First-principles data

Q: What does rev-vdW-DF2//r²SCAN+rVV10 give for the reaction [C6H5S]* + HfCl4 → Cl* + [C6H5S]HfCl3 at a full inhibitor layer of benzenethiol (bound by PhSH + OH* → C6H5S* + H2O; 4.2 per nm²), less one molecule per cell, on amorphous HfO2 with 6.7 OH per nm² (1.19 nm² cell) (remark: not checked against measurements; in the adsorbed product the ligand only bridges to the surface; one patch of a glass that a learned potential made)?
A: The ΔE, separated reactants → adsorbed products is -0.78 eV.

Task: estimate the rev-vdW-DF2 on r²SCAN+rVV10 geometries result for the reaction In-O + HF → In-F + H-O of one molecule with one In-O bond in In2O3 (amorphous) (representative scissile bond of 2.14 Å, attacked In center 6-fold coordinated by O, departing O 3-fold by In, angled 100° and 118° from that bond) (remark: the same calculation in r2SCAN+rVV10 missed its lab check on reaction energies; a learned potential made the glass; other bonds change too; the search is unsure in glasses with a metal; the molecule falls apart with no barrier; the attacked bond doesn't fully break).
Answer: ΔE_r with respect to the isolated gas molecule and the empty glass host (exothermic if < 0) 0.26 eV

Q: What does rev-vdW-DF2 give for SiCl3I* dissociation into SiCl2I* and Cl* on the Si-terminated C49-TiSi2(021) surface (a < c < b) (remark: not checked against measurements; the surface itself rearranges; a bond is so stretched that an adsorbate may be little more than its pieces)?
A: The energy change of the surface reaction, each species adsorbed on its own is -1.36 eV.

Q: What does r²SCAN+rVV10 give for the reaction O-H* + O-BCl2* → (O)2BCl* + HCl (later ligand exchange; following O-H* + BCl3 → O-BCl2* + HCl; the grafted B is bonded to one O of the surface) on low-cristobalite SiO2(101) with 4.9 single silanol groups per square nanometre (A = 1.63 nm² per surface cell) (remark: not checked against measurements)?
A: The energy of reaction to the separated products is 0.52 eV, the E_rxn, adsorbed final state, no desorption is 0.12 eV and the energy needed to release the adsorbed product into the gas phase is 0.40 eV.

Q: What does RPBE//rev-vdW-DF2 give for the reaction Mo(cyclo[CCHCHCHCH])(Cp)* → Mo(Cp)* + cyclo[CCHCHCHCH]* on Mo(110) (remark: this method puts whole depositions too far uphill)?
A: The energy change of the surface reaction, each species adsorbed on its own is 0.54 eV.

Q: What does optB88-vdW//rev-vdW-DF2 give for the surface step Al(C2H5)3Br* + TaBr4* → Al(C2H5)2Br* + Ta(C2H5)Br4* on the aluminum-terminated (110) face of Al3Ta (remark: this method puts whole depositions too far uphill)?
A: The energy change of the surface reaction, each species adsorbed on its own is 0.51 eV.

Q: What does r²SCAN+rVV10 give for the reaction N-H* + MoCp2H2 → N-MoH(C5H5)2* + H2 (MoCp2H2 = bis(cyclopentadienyl)dihydridomolybdenum) on AlN(0001) with every outermost Al atom capped, 75% by NH2 and 25% by NH3 (A = 1.00 nm² per cell) (remark: not checked against measurements; other bonds change too; the polar slab has an unscreened field)?
A: The overall energy change of reaction from isolated reactants to isolated products is 1.85 eV.

Q: What does r²SCAN+rVV10//rev-vdW-DF2 give for the reaction SiCl2I2* → SiClI2* + Cl* on Ni/Si-terminated NiSi(111) (remark: not checked against measurements)?
A: The energy change of the surface reaction, each species adsorbed on its own is -1.84 eV.

Task: estimate the r²SCAN+rVV10//rev-vdW-DF2 result for CH3CH2CH3* → CH3CHCH3* + H* on the Al-terminated Al3Ti(110) surface (remark: not checked against measurements).
Answer: energy change of the surface reaction, each species adsorbed on its own 0.60 eV

Task: estimate the RPBE//rev-vdW-DF2 result for the reaction CH3C(CH2)(CH3)NH2* → CH3C(CH2)CH3* + NH2* on N/Ti-terminated TiN(100) (remark: not checked against measurements).
Answer: energy change of the surface reaction, each species adsorbed on its own 0.04 eV

Q: What does rev-vdW-DF2//r²SCAN+rVV10 give for the etch step *RuCl + *Cl → RuCl2(g) (the Ru is an adatom, and takes Cl from the terrace) on Ru(0001) with its terrace covered by 6.0 Cl per nm² (surface area of 1.01 nm² per cell) (remark: not checked against measurements; its electronic state is in doubt; the open-shell product is less sure)?
A: The E_rxn to the isolated products is 4.35 eV.

Q: What does rev-vdW-DF2 give for the reaction cyclo[CCHCHCHCH]* → CHCHCHCHC* on Ni(111) (remark: not checked against measurements)?
A: The energy change of the surface reaction, each species adsorbed on its own is -0.25 eV.

Q: What does RPBE//rev-vdW-DF2 give for the reaction CH3CH2CH2C* → CH3CH2CHC* + H* on Ir(211) (remark: not checked against measurements)?
A: The energy change of the surface reaction, each species adsorbed on its own is -0.18 eV.

Task: estimate the HSE06-D3(BJ)//r²SCAN+rVV10 with a ωB97M-V cluster correction result for the reaction PH2* + H* → PH* + H2(g) (elimination from an adsorbed fragment; the group's H leaves with the other site's H, and its P atom bonds to that site) at neighbouring atoms of two dimers in one row (Si-PH2 and Si-H) on hydrogen-passivated (2×1) reconstruction of the silicon (001) surface, outside the reaction site (A = 2.36 nm² per surface cell) (remark: not checked against measurements).
Answer: energy of reaction to the separated products 1.74 eV, E_rxn, adsorbed final state, no desorption 1.67 eV and energy needed to release the adsorbed product into the gas phase 0.07 eV

Q: What does optB88-vdW//rev-vdW-DF2 give for Al(CH3)2Cl* + TiBr4* -> Al(CH3)2BrCl* + TiBr3* on γ-TiAl(110) with Al termination (remark: this method puts whole depositions too far uphill)?
A: The energy change of the surface reaction, each species adsorbed on its own is 0.25 eV.

Q: What does RPBE//rev-vdW-DF2 give for the reaction CH2CHCH2* + O* → CH2CHCH* + OH* on Rh(111) (remark: not checked against measurements)?
A: The energy change of the surface reaction, each species adsorbed on its own is 0.49 eV.

Q: What does r²SCAN+rVV10//rev-vdW-DF2 give for bond scission in SiIN(CH3)2* yielding SiN(CH3)2* + I* on hexagonal MoSi2(10-11) terminated by Si atoms (remark: not checked against measurements; the surface itself rearranges)?
A: The energy change of the surface reaction, each species adsorbed on its own is -0.57 eV.

Q: What does rev-vdW-DF2//r²SCAN+rVV10 give for the reaction O-H* + O-TiCl3* → (O)2TiCl2* + HCl (later ligand exchange; following O-H* + TiCl4 → O-TiCl3* + HCl; the grafted Ti is bonded to one O and two OH of the surface) on hydroxylated α-Al2O3(0001) with 15.3 bridging OH/nm² (A = 1.37 nm² per surface cell) (remark: not checked against measurements)?
A: The energy of reaction to the separated products is 1.22 eV, the E_rxn, adsorbed final state, no desorption is 0.67 eV and the energy needed to release the adsorbed product into the gas phase is 0.55 eV.

Q: What does RPBE//rev-vdW-DF2 give for CH2C(CH)NH2* decomposition to CH2C(C)NH2* + H* over Mo/N-terminated β-Mo2N(001) (remark: not checked against measurements; the program warned about an electronic state)?
A: The energy change of the surface reaction, each species adsorbed on its own is -0.02 eV.

Q: What does rev-vdW-DF2 give for the reaction C2H5* → CH3* + CH2* on Cu(111) (remark: not checked against measurements)?
A: The energy change of the surface reaction, each species adsorbed on its own is 1.02 eV.

Task: estimate the r²SCAN+rVV10//rev-vdW-DF2 result for the reaction SiH2I* → SiHI* + H* on Co/Si-terminated CoSi(100) (remark: not checked against measurements; a bond is so stretched that an adsorbate may be little more than its pieces; the slab's lower magnetic state isn't used).
Answer: energy change of the surface reaction, each species adsorbed on its own 0.34 eV

Q: What does rev-vdW-DF2//r²SCAN+rVV10 give for the reaction Cl* + H* → HCl(g) (recombinative desorption) at the two atoms of one dimer (Ge-Cl and Ge-H) on otherwise clean Si0.75Ge0.25(001)-2×1, strained to the lattice of Si (−1.0%) (2.36 nm² cell) (remark: not checked against measurements; one random arrangement of the alloy)?
A: The energy of reaction to the separated products is 1.61 eV, the E_rxn, adsorbed final state, no desorption is 1.34 eV and the energy needed to release the adsorbed product into the gas phase is 0.27 eV.

Task: estimate the r²SCAN+rVV10 result for the reaction HfCp(NMe2)3 → Hf(C5H5)(NMe2)2* + NMe2* (HfCp(NMe2)3 = (cyclopentadienyl)tris(dimethylamido)hafnium) at a full inhibitor layer of ethanol (bound by EtOH → C2H5O* + ½ H2; 6.7 per nm²), less one molecule per cell, on bare (110) face of tungsten (A = 1.48 nm² per cell) (remark: not checked against measurements; a product has no bond to the surface, and might desorb; the reference layer relaxed to a lower form).
Answer: ΔE, separated reactants → adsorbed products 1.15 eV

Q: What does r²SCAN+rVV10//rev-vdW-DF2 give for the reaction SiHI* → SiH* + I* on Ru/Si-terminated CsCl-type RuSi(110) (remark: not checked against measurements)?
A: The energy change of the surface reaction, each species adsorbed on its own is -0.30 eV.